Computed values

Calculations on gaseous Sb(NCO)3 (name: tris(isocyanato)antimony) with ωB97X-D3(BJ) yield a Sb-N distance (center to ligand) of 2.010 Å, a smallest N-Sb-N angle of 94 degrees and a largest N-Sb-N angle of 96 degrees.